Calculated properties

Mg in an interstitial position (Mgᵢ) in triclinic ordered GeSe₀.₇₅S₀.₂₅ (space group P-1, #2) (an ordered alloy) was studied in r2SCAN+rVV10, where its shortest Mg–S bond length, q = +2 equals 2.39 Å.
Within DFT-HSE06, interstitial Mg in Zn4SeS3 (space group P-43m) (an ordered alloy) (remark: the guest may have taken a host atom's site) is found to have a shortest Mg–S bond length, q = 0 of 2.41 Å.